BaIrAgGa₂ in P4/mmm by DFT-r2SCAN => real dielectric function ε1(633 nm) 12, imaginary part of the dielectric function at 633 nm 9.3
Sr₃AuAl₃Si₂ in P6̄2m by DFT-r2SCAN => real dielectric function ε1(633 nm) 6.5, imaginary part of the dielectric function at 633 nm 29
Zr₂TeSe₂ in C2/c by DFT-r2SCAN => real dielectric function ε1(633 nm) 4.1, imaginary part of the dielectric function at 633 nm 6.5
Sc₄Rh₃Ge in Pmmm by DFT-r2SCAN => real dielectric function ε1(633 nm) -4.0, imaginary part of the dielectric function at 633 nm 10
LaSc₂Cu₄Al in R3̄m by DFT-r2SCAN => real dielectric function ε1(633 nm) -9.1, imaginary part of the dielectric function at 633 nm 11
γ′-TaCo₃ by DFT-r2SCAN => real dielectric function ε1(633 nm) 24, imaginary part of the dielectric function at 633 nm 43
LaOsSi in P4/nmm by DFT-r2SCAN => real dielectric function ε1(633 nm) 10, imaginary part of the dielectric function at 633 nm 13
Mg₃Ga in P6₃/mmc by DFT-r2SCAN => real dielectric function ε1(633 nm) -24, imaginary part of the dielectric function at 633 nm 30
YAuP₂ in P4/nmm by DFT-r2SCAN => real dielectric function ε1(633 nm) 3.9, imaginary part of the dielectric function at 633 nm 15
Ca8Pd2Au3 in Cmmm by DFT-r2SCAN => real dielectric function ε1(633 nm) -11, imaginary part of the dielectric function at 633 nm 8.0
TaNiS3 in P21/m by r2SCAN+rVV10 => real dielectric function ε1(633 nm) 7.0, imaginary part of the dielectric function at 633 nm 7.8
Sc₃NiGa₃ in C2/m by DFT-r2SCAN => real dielectric function ε1(633 nm) -0.60, imaginary part of the dielectric function at 633 nm 15
Mg2Ni2Sn in C2/c by DFT-r2SCAN => real dielectric function ε1(633 nm) -4.5, imaginary part of the dielectric function at 633 nm 20
NaYNiH₆ in F4̄3m by DFT-r2SCAN => real dielectric function ε1(633 nm) 1.3, imaginary part of the dielectric function at 633 nm 4.1
Y₃Ir₅B₂ in P4/mbm by DFT-r2SCAN => real dielectric function ε1(633 nm) -0.95, imaginary part of the dielectric function at 633 nm 24
Ti₃Al (trititanium aluminide) in I4/mmm by DFT-r2SCAN => real dielectric function ε1(633 nm) -0.18, imaginary part of the dielectric function at 633 nm 27
TiAu4 in Immm by DFT-r2SCAN => real dielectric function ε1(633 nm) 6.0, imaginary part of the dielectric function at 633 nm 24
LaZn₇Al₅ in Imm2 by DFT-r2SCAN => real dielectric function ε1(633 nm) -24, imaginary part of the dielectric function at 633 nm 32
BaPdBiSb in Cmcm by r2SCAN+rVV10 => real dielectric function ε1(633 nm) -1.3, imaginary part of the dielectric function at 633 nm 11
La₂RuCu₃ in Cm by DFT-r2SCAN => real dielectric function ε1(633 nm) -3.2, imaginary part of the dielectric function at 633 nm 24
La₄Ir₃Ga in Pmm2 by DFT-r2SCAN => real dielectric function ε1(633 nm) 1.8, imaginary part of the dielectric function at 633 nm 24
Sr₄YS₅ in I4/m by r2SCAN+rVV10 => real dielectric function ε1(633 nm) 2.4, imaginary part of the dielectric function at 633 nm 0.29
TaRu₂Pd in P4/mmm by DFT-r2SCAN => real dielectric function ε1(633 nm) 12, imaginary part of the dielectric function at 633 nm 41
PtAuInTe₃ in Cmcm by r2SCAN+rVV10 => real dielectric function ε1(633 nm) -7.9, imaginary part of the dielectric function at 633 nm 22
PaMn2Si2C in P4/mmm by DFT-r2SCAN => real dielectric function ε1(633 nm) 1.5, imaginary part of the dielectric function at 633 nm 17
SrEuAu₂Sb₂ in P3̄m1 by r2SCAN+rVV10 => real dielectric function ε1(633 nm) 18, imaginary part of the dielectric function at 633 nm 22
Y2Sc2Sn2N in I4/mmm by DFT-r2SCAN => real dielectric function ε1(633 nm) 5.2, imaginary part of the dielectric function at 633 nm 16
Co₂AuTe₄ in Fd3̄m by DFT-r2SCAN => real dielectric function ε1(633 nm) 2.0, imaginary part of the dielectric function at 633 nm 16
TiVAl₂ in I4/mmm by DFT-r2SCAN => real dielectric function ε1(633 nm) 3.7, imaginary part of the dielectric function at 633 nm 22
Yb2Pd2In in P4/mbm by DFT-r2SCAN => real dielectric function ε1(633 nm) -9.5, imaginary part of the dielectric function at 633 nm 16
Ca₃NiAl₃Si₂ in P6̄2m by DFT-r2SCAN => real dielectric function ε1(633 nm) 7.4, imaginary part of the dielectric function at 633 nm 27
La₆SiSb₂Se₃ in C2/m by r2SCAN+rVV10 => real dielectric function ε1(633 nm) 7.2, imaginary part of the dielectric function at 633 nm 6.0